DFT results

[rev-vdW-DF2 on r2SCAN+rVV10 geometries] HfAl2O5 in the amorphous state, one H2O molecule, energetically preferred site in one glass model, centered 2.27 Å from the nearest atom of the unperturbed network, closest approach H–O at 1.44 Å (remark: not checked against measurements; a learned potential made the glass; for the intact gas, which may also react with the glass): binding energy of the dissolved species in the host (free gas as zero, negative if bound) = -0.31 eV
[RPBE on r2SCAN geometries] Al3Sc [Pm-3m], Zn on Sc's site (remark: not checked against measurements): dissolution energy of Zn with elemental bulk Zn and Sc as reference states = 2.50 eV
[PBEsol on r2SCAN geometries] WSi2 [I4/mmm], platinum-for-tungsten substitution (remark: not checked against measurements; may not be converged with the cell's size): dissolution energy of Pt with elemental bulk Pt and W as reference states = 1.91 eV
[r2SCAN meta-GGA] added Sn atom in a-Al2O3, charge state +1, E_F at midgap, averaged over the lowest-energy site of each cell (remark: not checked against measurements; a learned potential made the glass): E_sol (ref. bulk Sn) = 2.44 eV, solution energy (atomic Sn reference) = -0.69 eV
[r2SCAN meta-GGA] extra Cu atom in organosilicate glass (SiCOH) with one methyl group to each Si, q = 0, ensemble mean over amorphous models, lowest-energy site in each (remark: not checked against measurements; the glass is a bond-switching model): E_sol (ref. bulk Cu) = 3.35 eV, solution energy (atomic Cu reference) = -0.55 eV
[PBE0-D3(BJ) on r2SCAN+rVV10 geometries] SiCO glass without hydrogen (carbon content 9 at.%, represented by Si42C10O64), one Cl2 molecule, energetically preferred site in one glass model, centered 3.33 Å from the nearest atom of the unperturbed network, closest approach Cl–O at 2.76 Å (remark: not checked against measurements; the glass is a bond-switching model; for the intact gas, which may also react with the glass): binding energy of the dissolved species in the host (free gas as zero, negative if bound) = -0.58 eV
[RPBE on rescaled r2SCAN geometries] AlTa2C [P63/mmc], hydrogen trapped by the tantalum vacancy, H coordinated by 1 Al and 2 Ta, vacancy formation energy included, H referenced to H2 gas and removed Ta to elemental Ta (remark: not checked against measurements): energy of solution ΔE_sol (ZPE not included) = 3.24 eV, solution energy including r2SCAN zero-point energy = 3.33 eV
[r2SCAN on r2SCAN+rVV10 geometries] amorphous silicon nitride with 20 at.% incorporated H (SiN:H, simulated as Si44N62H26), one triplet O2 molecule, energetically preferred site in one glass model, centered 2.03 Å from the nearest atom of the unperturbed network, closest approach O–H at 1.89 Å (remark: not checked against measurements; the glass is a bond-switching model; the search can miss sites where the gas takes an electron or reacts): binding energy of the dissolved species in the host (free gas as zero, negative if bound) = 0.38 eV
[RPBE on r2SCAN geometries] ZrN [Fm-3m], cobalt-for-zirconium substitution (remark: not checked against measurements): dissolution energy of Co with elemental bulk Co and Zr as reference states = 3.76 eV
[r2SCAN meta-GGA] Pt [Fm-3m], F trapped at a vacancy, F next to 12 Pt, including the vacancy's formation, F taken from HF with release of H2 (remark: not checked against measurements; run without spin, though r2SCAN would give the crystal moments): energy of solution ΔE_sol (ZPE not included) = 3.09 eV, solution energy E_sol including zero-point energy = 3.00 eV
[r2SCAN on r2SCAN+rVV10 geometries] amorphous carbon-doped silicon oxide (SiCOH) with a methyl/Si molar ratio of two thirds (represented by Si27C18O45H54), one CO2 molecule, energetically preferred site in one glass model, centered 2.53 Å from the nearest atom of the unperturbed network, closest approach O–H at 2.45 Å (remark: not checked against measurements; the glass is a bond-switching model): binding energy of the dissolved species in the host (free gas as zero, negative if bound) = -0.10 eV
[r2SCAN+rVV10 on rescaled r2SCAN geometries] OsAl [Pm-3m], interstitial B, most stable site, B next to 2 Al and 4 Os, B taken from α-rhombohedral B (remark: not checked against measurements): energy of solution ΔE_sol (ZPE not included) = 1.04 eV
[PBEsol on r2SCAN geometries] added Bi atom in a-Al2O3, charge state +3, E_F at midgap, averaged over the lowest-energy site of each cell (remark: not checked against measurements; a learned potential made the glass; the glass settled further in some cells): E_sol (ref. bulk Bi) = 2.95 eV, solution energy (atomic Bi reference) = 0.05 eV
[r2SCAN+rVV10 on r2SCAN geometries] added Co atom in a-CaMgSi2O6, charge state -1, E_F at midgap, averaged over the lowest-energy site of each cell (remark: not checked against measurements; a learned potential made the glass): E_sol (ref. bulk Co) = 4.02 eV, solution energy (atomic Co reference) = -0.87 eV
[PBEsol on r2SCAN geometries] added Si atom in a-WN, relaxed from the largest voids, site-averaged (remark: not checked against measurements; a learned potential made the glass): E_sol (ref. bulk Si) = -0.41 eV
[PBEsol on r2SCAN geometries] single interstitial Ru atom in a-SiBCN:H with 8% H, charge state +3, E_F at midgap, averaged over the lowest-energy site of each cell (remark: not checked against measurements; the glass is a bond-switching model; the guest binds to a flaw of the glass in some cells; the glass settled further in some cells; charge or spin leaves the guest in some cells): E_sol (ref. bulk Ru) = 3.41 eV, solution energy (atomic Ru reference) = -4.35 eV
[r2SCAN+rVV10] hydrogenated a-C containing 36 atom % H (C96H54 supercell), one Ar atom, energetically preferred site in one glass model, centered 2.64 Å from the nearest atom of the unperturbed network, closest approach Ar–H at 2.68 Å (remark: not checked against measurements; the glass is a bond-switching model): binding energy of the dissolved species in the host (free gas as zero, negative if bound) = -0.28 eV, vibrational zero-point contribution to the solution energy E_sol = 0.01 eV
[PBEsol on r2SCAN geometries] MoP [P-6m2], copper-for-molybdenum substitution, Δμ_i ≤ 0 and vacancy E_f ≥ 0 as the only bounds on the rich limits, no limits from other compounds (remark: not checked against measurements): dissolution energy of Cu from bulk Cu (Mo-rich) = 2.46 eV, dissolution energy of Cu from bulk Cu (P-rich) = 0.94 eV
[r2SCAN meta-GGA] TiN [Fm-3m], silicon-for-nitrogen substitution (remark: not checked against measurements): dissolution energy of Si with bulk Si and N2 as reference states = 7.08 eV
[rev-vdW-DF2 on r2SCAN+rVV10 geometries] amorphous sp² network of BN, one N2 molecule, energetically preferred site in one glass model, centered 3.06 Å from the nearest atom of the unperturbed network, closest approach N–N at 3.09 Å (remark: not checked against measurements; the glass is a bond-switching model; for the intact gas, which may also react with the glass): binding energy of the dissolved species in the host (free gas as zero, negative if bound) = -0.33 eV
[HSE06 on r2SCAN geometries] an extra Cu atom in amorphous Si3N4, charge +2, Fermi level at mid-gap, mean over cells' lowest sites (remark: not checked against measurements; a learned potential made the glass; an electronic state is unsure; the guest binds to a flaw of the glass in some cells): solution energy (atomic Cu reference) = -0.46 eV
[r2SCAN+rVV10 on r2SCAN geometries] Rh interstitial in hydrogenated amorphous silicon nitride (a-SiN:H, 20 at.% H), charge state +1, E_F at midgap, averaged over the lowest-energy site of each cell (remark: not checked against measurements; the glass is a bond-switching model; the glass settled further in some cells): E_sol (ref. bulk Rh) = 1.78 eV, solution energy (atomic Rh reference) = -4.00 eV
[DD-PBE0 on r2SCAN geometries] an extra Al atom in amorphous Si4O5N2, charge +2, Fermi level at mid-gap, mean over cells' lowest sites (remark: not checked against measurements; a learned potential made the glass; charge or spin leaves the guest in some cells): solution energy (atomic Al reference) = -1.46 eV
[r2SCAN meta-GGA] added Cu atom in a-W4N, relaxed from the largest voids, site-averaged (remark: not checked against measurements; a learned potential made the glass; the glass settled further at some sites): E_sol (ref. bulk Cu) = 1.21 eV
[r2SCAN meta-GGA] Mo3Al [Pm-3n], F trapped at a vacancy of Mo, F next to 1 Al and 2 Mo, including the vacancy's formation, F taken from HF with release of H2, removed Mo referred to the pure element (remark: not checked against measurements): energy of solution ΔE_sol (ZPE not included) = 4.12 eV, solution energy E_sol including zero-point energy = 4.05 eV
[HSE06 on r2SCAN geometries] Bi dissolved interstitially in low-k organosilicate glass (SiCOH) with two CH3 groups for every three Si, charge state +1, E_F at midgap, averaged over the lowest-energy site of each cell (remark: not checked against measurements; the glass is a bond-switching model): solution energy (atomic Bi reference) = 0.45 eV
[DD-PBE0 on r2SCAN geometries] an extra Ca atom in hydrogenated amorphous carbon (a-C:H) with 36% H, charge +2, Fermi level at mid-gap, mean over cells' lowest sites (remark: not checked against measurements; the glass is a bond-switching model; the glass settled further in some cells): solution energy (atomic Ca reference) = 0.00 eV
[r2SCAN meta-GGA] W2C [P-31m], nickel-for-carbon substitution, energetically preferred inequivalent site, rich-limit μ set by the bulk elements or by vacancies forming spontaneously, secondary compounds excluded (remark: not checked against measurements): dissolution energy of Ni from bulk Ni (W-rich) = 3.43 eV, dissolution energy of Ni from bulk Ni (C-rich) = 3.52 eV
[PBEsol on rescaled r2SCAN geometries] Al2Cu [I4/mcm], sulfur trapped by the aluminum vacancy, S coordination: 4 Al + 2 Cu, incl. E_f(V_Al) vs. elemental Al, S source: H2S, H2 released (remark: not checked against measurements): energy of solution ΔE_sol (ZPE not included) = 0.64 eV, solution energy including r2SCAN zero-point energy = 0.55 eV
[r2SCAN meta-GGA] an extra Rh atom in amorphous Ti37Al27C36, relaxed from the largest voids, mean over sites (remark: not checked against measurements; a learned potential made the glass): E_sol (ref. bulk Rh) = -1.45 eV
[PBEsol on rescaled r2SCAN geometries] Ru [P63/mmc], oxygen in an interstitial position, lowest-energy site, O coordinated by 4 Ru, relative to gas-phase O2 (remark: the same calculation in r2SCAN missed its lab check on heats of solution): energy of solution ΔE_sol (ZPE not included) = 1.25 eV, solution energy including r2SCAN zero-point energy = 1.33 eV
[DD-PBE0 on r2SCAN geometries] interstitial Ru atom in organosilicate glass (SiCOH) with one methyl per three Si atoms, charge state +2, E_F at midgap, averaged over the lowest-energy site of each cell (remark: not checked against measurements; the glass is a bond-switching model; this method may prefer other sites): solution energy (atomic Ru reference) = 0.11 eV